Computed values

DFT-PBEsol predicts that FeCoPd (No. 44) has a density of states within about 0.4 eV of the Fermi level of 1.092 states/eV per atom, a spin polarisation near the Fermi level of -63.11 % and a largest spin moment on one atom of 2.776 μB.

r2SCAN+D3(BJ)-ATM gives Zr2CN (No. 123) a density of states within about 0.4 eV of the Fermi level of 0.240 states/eV per atom, a shear modulus (Hill average) of 184.1 GPa, a Young's modulus (Hill average) of 444.4 GPa and an energy of mixing from ZrN and ZrC in the Fm-3m structure of -54.17 meV/atom.

DFT-PBEsol predicts that the neutral Co_Ni defect in Co2NiSi6 (No. 71) (36-atom cell) has a density of states within about 0.4 eV of the Fermi level of 0.277 states/eV per atom.

DFT-r2SCAN gives the Hf_Zr defect in zirconium(III) nitride (No. 194) (12.5% Hf) a density of states within about 0.4 eV of the Fermi level of 0.257 states/eV per atom.